Simulation summary

We ran PET-OMAD-S (machine-learned potential) on SnSb [P4/mmm] (+1.5% uniaxial strain parallel to [110]) and found that its ΔE vs. the undeformed cell is 0.853 meV/atom and its σ_uniaxial (tensile > 0) is 0.640 GPa.